orthorhombic BaSc₂Se₄ in Cmcm, #63 by r2SCAN+rVV10 => weight loss as selenium in the first decomposition step 8.7 %
trigonal ZrSbSe₂ in P3̄m1, #164 by r2SCAN+rVV10 => weight loss as selenium in the first decomposition step 21.3 %
hexagonal NaTaSe₂ in P6₃/mmc, #194 by r2SCAN+rVV10 => weight loss as selenium in the first decomposition step 32.7 %
CsInSe2 in I-4m2 by r2SCAN+rVV10 => weight loss as selenium in the first decomposition step 19.5 %